First-principles data

rMS-RPBEl predicts that a neutral V_Mo center in Mo1 Ti5 (P-1) (36-atom simulation cell) has an electronic density of states near the Fermi level (within about 0.4 eV) of 1.297 states/eV per atom.
TM gives ordered Sc3SiTe1.5Se0.5 (P-1) an electronic density of states near the Fermi level (within about 0.4 eV) of 0.370 states/eV per atom.
HSE06 predicts that a Fe_Al center (6-fold site) in Al3 Pt2 (P-3m1) (1 out of 18) has an electronic density of states near the Fermi level (within about 0.4 eV) of 0.188 states/eV per atom, a spin polarization near the Fermi level of -8.03 %, a total spin magnetic moment of the cell of 3.712 Bohr magnetons and a max. atomic spin moment ms of 3.535 Bohr magnetons.
rev-vdW-DF2 gives Pb substituting for Bi in PtBiSe (P213) (1 in 8) an electronic density of states near the Fermi level (within about 0.4 eV) of 0.425 states/eV per atom.